S2 Sn1 Sr1 [No. 11] by MACE-MPA-0 (machine-learned potential) → enthalpy of formation -1.3 eV atom⁻¹
Ga1 Pt1 Sc1 [No. 187], neutral gallium vacancy (V_{Ga}), 36-atom supercell by HSE (remark: doubtful: the cells may differ in a second way, such as a distortion that only some of them made, so their differences needn't come from the stated change) → electronic density of states near the Fermi level (within about 0.4 eV) 0.420 states/eV per atom
Cr1 Mn1 Ti1 V1 [No. 99], tungsten substituting for manganese (W_{Mn}), substitution level 1/8 by OFR2 (remark: doubtful: it includes the strain energy of another functional's geometry) → substitution energy 1.1 eV
Mo6 V1 [No. 166], (0001) facet, film thickness 6.3 Å by r²SCAN+SOC → work function 3.9 eV
Ge2 Hf3 Si1 Ti3 [No. 189], (10-10) facet, film thickness 12.1 Å by optB88-vdW (remark: doubtful: it includes the strain energy of another functional's geometry) → γ_surf 2.3 J/m²
La1 Mg2 Si2 [No. 139] by HSE03 → electronic density of states near the Fermi level (within about 0.4 eV) 0.381 states/eV per atom
SiGe3C4 [Cm] by GFN1-xTB (tight binding) → average electron effective mass 0.68 m0
Sb2 Se1 Y3 [No. 164], (11-20) facet, film thickness 8.5 Å by HSE → electronic density of states near the Fermi level (within about 0.2 eV) 0.364 states/eV per atom
Sr2CuGa [R3m] by GGA-PBEsol (remark: without LO-TO splitting) → highest optical phonon frequency at Γ 183 cm^-1
O6 Sb1 Sr3 [No. 148] by MS-PBEl → electronic density of states near the Fermi level (within about 0.4 eV) 0.850 states/eV per atom
Pd1 Rh4 Ta5 [No. 123], (101) facet, film thickness 11.2 Å by r²SCAN → γ_surf 2.7 J/m²
Ca1 Fe1 N1 P1 [No. 129], (100) facet, film thickness 3.6 Å by vdW-DF-cx → electronic density of states near the Fermi level (within about 0.2 eV) 0.611 states/eV per atom, degree of spin polarisation around EF -44.71 %, maximum local spin moment 1.627 μ_B
layered perovskite dipotassium nickel tetrafluoride, (001) facet, film thickness 6.5 Å by LDA+U+SOC (remark: not the ground state) → net magnetization 0.3 μB/atom
Pb1 S1 Se1 Sr1 [No. 160] by GGA-PBEsol → V/N 28 Å^3/atom
gallium sesquioxide [No. 60], (010) facet, film thickness 5.0 Å by LDA → E_vac − E_CBM 5.6 eV; vs experimental value: Ga2O3 (β): electron affinity = 4 eV (bulk)
Al2 Si2 Yb1 [No. 164], (11-20) facet, film thickness 16.5 Å by r²SCAN (remark: doubtful) → electronic density of states near the Fermi level (within about 0.2 eV) 1.686 states/eV per atom